DFT results

Q: What does PBEsol give for TiPdIn in P63/mmc?
A: The electronic density of states near the Fermi level (within about 0.2 eV) is 0.753 states/eV per atom, the direction-averaged Drude plasma frequency is 4.432 eV, the ħω_p,ab is 2.763 eV, the c-axis Drude plasma frequency is 6.607 eV, the orientationally averaged ρλ figure of merit is 10.89 10⁻¹⁶ Ω m² and the in-plane ρ_0 × λ (⊥ c) is 24.49 10⁻¹⁶ Ω m².

Task: estimate the r²SCAN result for tetragonal Rh5Cu in P4/mmm (at 4 GPa).
Answer: electronic density of states near the Fermi level (within about 0.2 eV) 1.236 states/eV per atom

Task: estimate the PBEsol result for cubic ScPdNi4 in F-43m.
Answer: electronic density of states near the Fermi level (within about 0.2 eV) 1.147 states/eV per atom, VRH shear modulus G 89.30 GPa, E_Hill 231.4 GPa, elastic tensor component C11 297.4 GPa, elastic tensor component C12 134.8 GPa and elastic tensor component C44 95.03 GPa

Q: What does PBEsol give for rhombohedral KDyTe2 in R-3m?
A: The electronic density of states near the Fermi level (within about 0.2 eV) is 1.676 states/eV per atom, the Fermi velocity averaged over the Fermi surface is 0.551 10⁵ m/s, the spin polarization near the Fermi level is -91.85 %, the largest single-site spin moment (m_max) is 4.674 μ_B, the VRH shear modulus G is 15.59 GPa and the E_Hill is 39.52 GPa.